First-principles data

* ordered Cd0.5Zn0.5S (No. 156): GLLB-SC effective mass of electrons 0.19 m_0
* ordered Cd0.2Zn0.8S (No. 160), [0001]–[1-100] shear strain: +4.5%: DFT (PBEsol) hole conductivity effective mass (directional harmonic mean) 0.515 m_0, total energy per atom referenced to zero strain 3.108 meV atom⁻¹, shearing stress (τ) 1.089 GPa
* ReSTe (No. 186): DFT (PBE) (remark: doubtful: it includes the strain energy of another functional's geometry) E_form 0.0 eV/atom
* 2H-Si0.5Ge0.5: DFT (PBE) volume per atom 22 Å³/atom
* In3Sb2As (No. 156), [0001]–[11-20] shear strain: +2.25%: DFT (PBE) total energy per atom referenced to zero strain 0.969 meV atom⁻¹, shearing stress (τ) 0.403 GPa
* L12 NbCo3: DFT (PBEsol) volumetric mass density 9.736 g/cm3, mean nearest-neighbour (NN) spacing 2.534 Å, a 3.583 Å, average distance from the Co site to its 12 nearest neighbors 2.534 Å
* ReSSe, atomically thin sheet: rSCAN (remark: doubtful) work function φ 4.5 eV
* ordered Au2Ge1.5Si1.5 (No. 187): DFT (PBE) volume per atom 20 Å³/atom